Computed values

1. Mo3CrN4 in P2/m, No. 10, (001) in-plane biaxial strain of +3%, no out-of-plane cell relaxation: PBEsol (remark: doubtful) density of states within about 0.2 eV of the Fermi energy 0.564 states/eV per atom, E_strain 40.22 meV/atom, average in-plane stress (tensile positive) 21.65 GPa
2. TiTaC2 in Pmmn, +4.5% shear strain between [001] and [100]: rev-vdW-DF2 density of states within about 0.2 eV of the Fermi energy 0.308 states/eV per atom, E_strain 17.23 meV/atom, τ_shear 11.49 GPa
3. AuO2F6 in P-1, at 2 GPa: r2SCAN+rVV10 (remark: doubtful: the result may owe much to the strain of another method's geometry) density of states within about 0.2 eV of the Fermi energy 0.784 states/eV per atom
4. TiMoN2 in P3m1, No. 156, -1% biaxial strain parallel to (0001): PBE density of states within about 0.2 eV of the Fermi energy 0.514 states/eV per atom, spin polarization around the Fermi energy -9.07 %, highest spin magnetic moment among all atomic sites 0.189 μB, E_strain 4.035 meV/atom, average in-plane stress (tensile positive) -6.385 GPa
5. PtCoAl in P3m1, No. 156: r2SCAN+rVV10 density of states within about 0.2 eV of the Fermi energy 0.792 states/eV per atom, average band velocity magnitude at E_F 3.184 10⁵ m/s, spin polarization around the Fermi energy -42.86 %, highest spin magnetic moment among all atomic sites 1.577 μB
6. GeTi3C3Sn in Pm, No. 6: PBE (remark: doubtful) density of states within about 0.2 eV of the Fermi energy 0.210 states/eV per atom
7. TaPbSe2 in P-6m2, No. 187: PBE density of states within about 0.2 eV of the Fermi energy 0.442 states/eV per atom, average band velocity magnitude at E_F 4.951 10⁵ m/s
8. Be (beryllium) in P63/mmc, No. 194: optB86b-vdW density of states within about 0.2 eV of the Fermi energy 0.067 states/eV per atom
9. rock salt scandium monophosphide, at 8 GPa: rSCAN density of states within about 0.2 eV of the Fermi energy 0.110 states/eV per atom
10. ZrHf2NbN4 in Cmmm: TPSS density of states within about 0.2 eV of the Fermi energy 0.370 states/eV per atom
11. CdMn3S4 in P-3m1, No. 164, at 1.5 GPa: PBE (remark: doubtful) density of states within about 0.2 eV of the Fermi energy 0.050 states/eV per atom, spin polarization around the Fermi energy 2.81 %
12. BaLaFe2O6 in Fm-3m, No. 225, -3% uniaxial strain parallel to [111]: PBEsol density of states within about 0.2 eV of the Fermi energy 0.337 states/eV per atom, spin polarization around the Fermi energy -47.36 %, highest spin magnetic moment among all atomic sites 2.702 μB, E_strain 9.424 meV/atom, axial stress under uniaxial loading (tensile positive) -8.653 GPa
13. hexagonal molybdenum monophosphide: PBE density of states within about 0.2 eV of the Fermi energy 0.382 states/eV per atom, average band velocity magnitude at E_F 6.317 10⁵ m/s
14. CuTe (cupric telluride), 2D sheet, isotropic in-plane strain of +0.5%: PBE density of states within about 0.2 eV of the Fermi energy 0.325 states/eV per atom
15. ordered GaP0.5Sb0.5 in R3m, No. 160, (0001) in-plane biaxial strain of +1%, no out-of-plane cell relaxation: PBE density of states within about 0.2 eV of the Fermi energy 0.053 states/eV per atom, E_strain 1.875 meV/atom, average in-plane stress (tensile positive) 1.306 GPa
16. HfTe2 (hafnium(IV) telluride) in P-3m1, No. 164: LDA density of states within about 0.2 eV of the Fermi energy 0.309 states/eV per atom, average band velocity magnitude at E_F 5.480 10⁵ m/s
17. D022 titanium trialuminide in I4/mmm, No. 139, (001) in-plane biaxial strain of +3%, no out-of-plane cell relaxation: LDA density of states within about 0.2 eV of the Fermi energy 0.524 states/eV per atom, average band velocity magnitude at E_F 4.020 10⁵ m/s
18. GaSbSeTe2 in R3m, No. 160: LDA density of states within about 0.2 eV of the Fermi energy 0.184 states/eV per atom
19. TiTa in Cmmm, No. 65: SCAN density of states within about 0.2 eV of the Fermi energy 1.623 states/eV per atom, average band velocity magnitude at E_F 3.843 10⁵ m/s
20. WP (tungsten monophosphide) in P-6m2, No. 187: PBE density of states within about 0.2 eV of the Fermi energy 0.398 states/eV per atom, average band velocity magnitude at E_F 6.590 10⁵ m/s
21. IrCuAl in P3m1, No. 156, in the CoCuAl lattice: PBE density of states within about 0.2 eV of the Fermi energy 0.445 states/eV per atom, average band velocity magnitude at E_F 5.681 10⁵ m/s
22. B2 CuPd in Pm-3m, No. 221, -1% biaxial strain parallel to (001): revPBE (remark: doubtful) density of states within about 0.2 eV of the Fermi energy 0.685 states/eV per atom, average in-plane stress (tensile positive) -0.718 GPa
23. B2 ScRu in Pm-3m: MS2 density of states within about 0.2 eV of the Fermi energy 0.724 states/eV per atom, average band velocity magnitude at E_F 6.243 10⁵ m/s
24. TaVS5 in Amm2, No. 38, in the TaNbS5 lattice: PBEsol density of states within about 0.2 eV of the Fermi energy 0.671 states/eV per atom, spin polarization around the Fermi energy 31.22 %, highest spin magnetic moment among all atomic sites 0.829 μB
25. NbNiAl2 in I-4m2, No. 119: r²SCAN density of states within about 0.2 eV of the Fermi energy 0.824 states/eV per atom, average band velocity magnitude at E_F 3.080 10⁵ m/s
26. TiTa2Nb2N5 in C2/m, +3% biaxial strain in the (010) plane: r2SCAN+SOC density of states within about 0.2 eV of the Fermi energy 0.348 states/eV per atom
27. GeMoCSn in Pmm2, No. 25: PBEsol density of states within about 0.2 eV of the Fermi energy 0.495 states/eV per atom, average band velocity magnitude at E_F 4.526 10⁵ m/s
28. Li4NiHg2Sn in R3m, No. 160, -0.8% uniaxial strain parallel to [0001]: LAK density of states within about 0.2 eV of the Fermi energy 0.312 states/eV per atom
29. MnRuGa2 in P4/mmm, No. 123: BLYP density of states within about 0.2 eV of the Fermi energy 0.550 states/eV per atom, average band velocity magnitude at E_F 3.915 10⁵ m/s, spin polarization around the Fermi energy -36.28 %, highest spin magnetic moment among all atomic sites 2.518 μB
30. fluorite-type PtSn2: PBEsol density of states within about 0.2 eV of the Fermi energy 0.347 states/eV per atom, average band velocity magnitude at E_F 8.810 10⁵ m/s, modulus of rigidity (Hill average) 26.91 GPa, isotropic Young's modulus in the Voigt–Reuss–Hill (VRH) scheme 74.46 GPa, c11 149.9 GPa, c12 84.67 GPa
31. ordered W0.5Mo0.5Sb in P-6m2, No. 187, +0.8% biaxial strain parallel to (10-10): r²SCAN density of states within about 0.2 eV of the Fermi energy 0.435 states/eV per atom, average band velocity magnitude at E_F 5.791 10⁵ m/s
32. Li2Sn in Fm-3m, No. 225, in the Mg2Sn lattice: r2SCAN+D3(BJ) density of states within about 0.2 eV of the Fermi energy 0.693 states/eV per atom, average band velocity magnitude at E_F 6.245 10⁵ m/s